F-bearing amorphous SiO2, rearranged, one impact of a neutral 25 eV Ar atom, 0° incidence (along the normal), aimed 0.1 Å from the top Si atom, passing an F 0.8 Å above the top at 0.89 Å and an Si 0.4 Å below the top at 0.10 Å, slab temperature 0 K, depths from the uppermost host atom, positive into the slab | r2SCAN molecular dynamics (remark: one trajectory, not a mean; a learned potential made the glass) | projectile depth at 42.8 fs: -0.97 Å | projectile depth at 62.5 fs: -1.14 Å | projectile depth at 80.1 fs: -1.48 Å | projectile depth at 97.7 fs: -1.83 Å
Cl/Si0.5Ge0.5(100)-(2×1) at a coverage of 1 Cl per dimer atom, one impact of a neutral 50 eV Ar atom, normal incidence, aimed 0.1 Å from the highest Si atom, on a line passing 0.64 Å from an Cl 1.9 Å above the top and 0.10 Å from an Si at the top, slab at 0 K, at the moment of greatest force on the projectile | r2SCAN molecular dynamics (remark: the slab is thin for this impact; one trajectory, not a mean) | depth of the incident particle beneath the highest host atom (negative when above): -2.98 Å